Computed values

Crystal & Space group & System & measured & Method & Calculated bandgap energy [eV] \\
\hline
CsRbNaYCl6 & F-43m, #216 & -0.8% biaxial strain in the (001) plane & - & DFT-LDA & 4.91 \\
ZrTeBrI & R3m, #160 & - & - & HLE17 & 0.81 \\
HfZrTi2Ni4Si4 & Cm & +2.4% uniaxial strain along [100], other dimensions held & - & GGA-PBEsol & 0.00 \\
α-oxygen (O) & - & -4.5% biaxial strain in the (100) plane & - & HSE06+D3(BJ) & 3.91 \\
beta-Ga2Se3 & Cc & +3.6% shear strain between [100] and [010] & unstrained Ga2Se3 (β, Cc): band gap = 1.98 eV (300 K, indirect, optical absorption) & DFT-LDA & 0.98 \\
RbScS2 (rubidium scandium sulfide) & P6_3/mmc, #194 & - & - & HSE & 2.84 \\
HfTaMo2O8 (hafnium tantalum molybdenum oxide) & C2/m, #12 & - & - & MS-PBEl & 0.00 \\
As5P3 & P1, #1 & P1 order with 58% unlike pairs & - & HSE06+D3(BJ) & 0.41 \\
Tl2PdF3Br & Amm2, #38 & +6.75% shear strain between [001] and [100] & - & vdW-DF-cx & 1.03 \\
scandium(III) telluride & Fddd, #70 & - & - & SCAN0 & 1.50 \\
MgCdPb2O4 (magnesium cadmium lead oxide) & Pmm2, #25 & - & - & r²SCAN+rVV10 & 1.51 \\
Cr5Se4 (chromium selenide) & I4/m, #87 & - & - & r²SCAN & 0.00 \\